Simulation summary

rev-vdW-DF2 predicts that C/Mo(100) (1.3 C/nm², most stable site) (remark: this method missed its lab check on pure metals) has an adsorption energy (C taken from gaseous CH4 minus 2 H2, negative if exothermic) of -0.26 eV. RPBE-D3(0) on r2SCAN+rVV10 geometries gives one Ar atom on free-standing single-layer 1H-WSe2 with an opposite-face Se divacancy of minimal separation (remark: r2SCAN+rVV10 missed its lab check on the few such cases measured) an adsorption energy (in its physisorption well, negative if bound) of -0.165 eV. HSE06-D3(BJ) on r2SCAN+rVV10 geometries gives one O2 molecule on free-standing graphene with a hexagonal pore made by removing one C6 ring (remark: r2SCAN+rVV10 missed its lab check on the few such cases measured; the molecule can also react with the sheet) an adsorption energy (in its physisorption well, negative if bound) of -0.095 eV. r2SCAN+rVV10 on rescaled rev-vdW-DF2 geometries predicts that B(ads) on the Si-terminated (10-12) face of NbSi2 (1.0 B/nm², most stable site) (remark: the same calculation in rev-vdW-DF2 missed its lab check on pure metals) has an adsorption energy (B taken from gaseous BH3 minus 3/2 H2, negative if exothermic) of -1.16 eV. RPBE//r2SCAN+rVV10 gives the reaction As4(g) → As4* (adsorption of a growth species) on clean (110) surface of GaSb (1.58 nm² simulation cell) (remark: not checked against measurements) an adsorption energy (negative if bound) of 0.18 eV. RPBE-D3(0) on r2SCAN+rVV10 geometries gives one CO molecule on free-standing monolayer h-BN with a 16-atom hole (four rings, fused as in pyrene) whose 10 rim atoms each carry one H (the relaxed defect's two sides differ, and one is called the upper) (remark: r2SCAN+rVV10 missed its lab check on the few such cases measured) an adsorption energy (in its physisorption well on the upper side, negative if bound) of -0.218 eV. rev-vdW-DF2 gives Si/Cu(110) (1.8 Si/nm², most stable site) (remark: this method missed its lab check on pure metals) an adsorption energy (Si taken from solid Si, negative if exothermic) of -0.27 eV. r2SCAN+rVV10 on rescaled rev-vdW-DF2 geometries gives N(ads) on the Sc-terminated (010) face of ScSi (axes c < a < b, 1.7×10¹⁴ N atoms/cm², most stable site) (remark: the same calculation in rev-vdW-DF2 missed its lab check on pure metals; run without spin, though it may be magnetic) an adsorption energy (N taken from gaseous NH3 minus 3/2 H2, negative if exothermic) of 0.09 eV. rev-vdW-DF2 predicts that atomic C on the TiN(100) surface (1.4 C/nm², most stable site) (remark: this method missed its lab check on pure metals; run without spin, though it may be magnetic) has an adsorption energy (C taken from gaseous CH4 minus 2 H2, negative if exothermic) of 3.37 eV. ωB97M-V//r2SCAN+rVV10 predicts that the reaction Sb2(g) → Sb2* (adsorption of a growth species) on clean InP(111)A-2×2 (1.80 nm² cell) (remark: not checked against measurements; its electronic state is in doubt) has an adsorption energy (negative if bound) of -1.91 eV.